Simulation summary

Q: What does r2SCAN+rVV10 give for SiTeS in No. 24?
A: The binding energy of a hydrogen-like donor is 99.5 meV, the orbital radius of a hydrogen-like donor is 8.3 Å and the static permittivity that screens a point charge is 8.7.